A two-dimensional (2D) nanosheet of S4 Se2 Sn3 [P-1] (thickness 1 layer) was studied in PBEsol+D3, where its electron affinity (EA) equals 5.2 eV.

Within PET-OMAD-S (machine-learned potential), ordered K0.5Na1.5Ag4S3 [Cm] is found to have a transverse sound velocity v_t of the polycrystalline aggregate of 1.624 km s⁻¹ and a Debye temperature (elastic) of 199.2 K.